[HSE06 ΔSCF on r2SCAN geometries] α-gallium(III) nitride, beryllium–scandium defect pair (Be_Ga–Sc_Ga), charge -1, atom: Be with 4 N at 1.79 to 1.88 Å, part of the defect (remark: such values missed their lab check, which had only other elements): core-level Be 1s binding-energy shift (relative to Be on Ga's site at charge -1) = -0.02 eV